## orthorhombic ordered Cd0.4Zn0.6S0.4Se0.6 (space group Imm2), (100) slab, 8.0 Å slab
PBEsol results
E_vac − E_CBM: 4.07 eV

## rhombohedral As1 Ca2 I1 (space group R-3m), (11-20) slab, 6.5 Å slab
HISS+SOC results
E_vac − E_CBM: 2.61 eV

## Cd2ZnSeTe2 (space group Cm), (010) surface, 8.8 Å film
LDA results
E_vac − E_CBM: 3.99 eV

## tetragonal La2 Sb1 Te3 (space group P4/nmm), (100) slab, 8.8 Å slab
sX-LDA results
E_vac − E_CBM: 4.62 eV

## R-Nb2O5, (010) slab, 5.7 Å slab
r²SCAN results
E_vac − E_CBM: 3.75 eV
expt.: Nb2O5 (phase not stated): electron affinity 4.25 eV (from conduction band minimum versus vacuum)

## monoclinic Mo2 Se4 Te2 W1 (space group Cm), freestanding sheet, N = 2 layers
HSE06+D3(BJ) results
remark: doubtful
E_vac − E_CBM: 4.49 eV

## PbSn4S5 (space group I4), (100) surface, 13.7 Å film
r²SCAN results
E_vac − E_CBM: 3.40 eV

## SnGe4Te5 (space group Cm), (010) surface, 8.4 Å film
HSE06@PBE results
E_vac − E_CBM: 3.81 eV

## beta-PbO2, (001) slab, 3.4 Å slab
SCAN results
E_vac − E_CBM: 6.82 eV

## monoclinic ordered Mg0.5Cd0.25Zn0.25Se (space group Cm), (010) slab, 6.3 Å slab
r2SCAN+D3(BJ) results
E_vac − E_CBM: 3.40 eV

## orthorhombic Se1 Te1 W1 (space group Pmmn), freestanding sheet, N = 2 layers
LDA results
E_vac − E_CBM: 3.90 eV

## orthorhombic ordered Mg0.4Cd0.6Se0.4Te0.6 (space group Imm2), (010) slab, 6.7 Å slab
PBEsol results
E_vac − E_CBM: 3.97 eV